Computed values

rev-vdW-DF2 run on Ti(CH2)(CH3)Cp2 adsorbed on N/Ti-terminated TiN(100) finished: smallest bond length between C of the adsorbate and Ti of the surface = 2.28 Å, max. Ti-C bond length (adsorbate) = 2.43 Å, maximum C-C bond length within the adsorbate = 1.42 Å